Simulation summary

Q: What does DD-r²SCAN give for an O monovacancy adjacent to a La monovacancy (V_O–V_La) in hexagonal La₂O₃ (most stable configuration of each charge state) (remark: not checked against measurements)?
A: The double acceptor level (-/2-) above E_v is 4.79 eV, the ∂(ε(-1/-2) − E_VBM)/∂P is 0 meV/GPa and the ∂(E_CBM − ε(-1/-2))/∂P is 3 meV/GPa.

Q: What does r²SCAN+rVV10 give for atomic H adsorbed on fluorinated α-Al2O3(0001), with 5.1 terminal F and 5.1 bridging F per nm² (coverage 0.73 per nm²)?
A: The shortest nonbonded distance from H of the adsorbed species to Al of the substrate surface is 2.27 angstrom.

Q: What does r2SCAN meta-GGA give for wurtzite-structure Al₀.₈₃Sc₀.₁₇N with 4.17% of its cation sites occupied by Y (zero stress, single Al₃₈Sc₈Y₂N₄₈ SQS, monodomain state) (remark: not checked against measurements)?
A: The piezoelectric tensor element e33 is 1.89 C/m2, the piezoelectric tensor element e31 is -0.66 C/m2, the piezoelectric tensor element e15 is -0.31 C/m2 and the effective piezoelectric stress coefficient e31,f of a clamped film is -1.51 C/m2.

Q: What does scalar-relativistic r²SCAN give for a free pair of neutral beryllium and lutetium atoms (positive sign corresponds to δ+ on Lu, lowest electronic state obtained)?
A: The μ(R = 1 Å) is 3.56 D, the μ(R = 1.1 Å) is 3.68 D, the μ(R = 1.2 Å) is 3.63 D, the μ(R = 1.3 Å) is 3.44 D, the μ(R = 1.4 Å) is 3.20 D and the μ(R = 1.5 Å) is 3.04 D.